indium zinc oxide (amorphous, 1 In per 3 Zn), Zn atom (with a share of the trapped electrons; neighbours O at 1.97, 2.04 and 2.36 Å; nearest metal Zn at 2.51 Å; 1.59 Å from the defect) at an O vacancy with one H 2.2 Å away (charge -1; as H on metal; the missing O was bonded to 1 In and 3 Zn; the metals nearest to the vacant site are Zn at 1.6 Å, In at 1.9 Å, Zn at 2.1 Å, Zn at 2.2 Å and Zn at 3.2 Å) / r²SCAN (remark: such values missed their lab check; a learned potential made the glass; the structure isn't a minimum in HSE06; it may ionize in a larger cell; metals trap two of the electrons, and in HSE06 such forms are almost never as stable as charge +1) / zinc-67 quadrupolar coupling C_Q 25.6 MHz / EFG tensor asymmetry 0.67
baddeleyite-type HfO₂, Fe interstitial, charge state +2, 2 unpaired electrons, free-carrier scattering neglected, defect concentration 1 × 10²⁰ cm⁻³, directionally averaged / PBEsol (partly with r²SCAN force constants) + T-matrix and Boltzmann transport (remark: the same calculation in r2SCAN missed its lab check on dopants that give free carriers; the defect's scattering is probably a little low; leaves out scattering by the defect's spin or reorientation; the host's anharmonic force constants fit less well than usual; sensitive to a small gap between the defect's levels) / phonon thermal conductivity degradation (T = 300 K) 17 % / additional thermal resistivity at 300 K 16 m K/kW
A-type La₂O₃, Si-for-La substitution, total magnetic moment 0 μB for q = +1 and 1 μB for q = 0 / DD-r²SCAN (remark: one charge is never the lowest (negative U); depends on the cell's size; from an extrapolated curve; such values missed their lab check) / E_rel (q = 0, from the q = +1 geometry) 0.98 eV / mean number of phonons emitted (Huang–Rhys factor) on relaxing in charge state 0 from the charge +1 geometry 31
gaseous VF3, name: vanadium trifluoride / binary-encounter-Bethe (BEB) theory on G0W0 levels//ωB97X-D3(BJ) (remark: not checked against measurements) / k_iz (Maxwellian, T_e = 2 eV) 4.2e-17 m³/s / k_iz (Maxwellian, T_e = 3 eV) 5e-16 m³/s / k_iz (Maxwellian, T_e = 5 eV) 4.6e-15 m³/s / k_iz (Maxwellian, T_e = 10 eV) 3.2e-14 m³/s
ALD surface step MoF₆* + Al* → MoF₅* + AlF* on Mo(110) with 14.3 nm⁻² of preadsorbed Al, slab cell with a surface area of 1.12 nm² / rev-vdW-DF2 (remark: this method missed its lab check on clean surfaces' barriers; an adsorbed state may be short-lived; the path may rise further; only an estimate, as no saddle converged) / reaction barrier referenced to the separately adsorbed reactants 0.33 eV
a free-standing (101) film of 8 cation layers cut from polar orthorhombic (Pca21) Hf0.5Zr0.5O2, polar axis c, Hf and Zr in alternate planes, with 1 H2O taken up on each face per 37 Å² cell / r²SCAN+rVV10 (remark: not checked against measurements; the bare film is only metastable; it may have no barrier to the lower form; sensitive to the arrangement of H; only metastable) / ionization energy shift with respect to the bare film (referenced to the bulk band edge, average of both faces) 0.27 eV
Al₂Cu (space group I4/mcm, No. 140), Co diffusion via vacancies, begun from Co on an Al site and an Al vacancy, lowest pair configuration with Co relocated to an Cu site / PBEsol on r²SCAN geometries (remark: not checked against measurements; activation energies built on it missed their lab check) / migration barrier in all three dimensions 1.27 eV / highest transition-state energy among the impurity hops, referenced to the ground-state impurity–vacancy complex 1.28 eV
Ge, defect pair of substitutional S and substitutional S, using measured cell parameters, net charge +2 / r²SCAN / Ge Bader charge averaged over 6 atoms located 3.2 Å from the center of the defect 0.27 e / Ge Bader charge averaged over 4 atoms located 4.1 Å from the center of the defect 0.01 e / Ge Bader charge averaged over 6 atoms located 5.2 Å from the center of the defect 0.01 e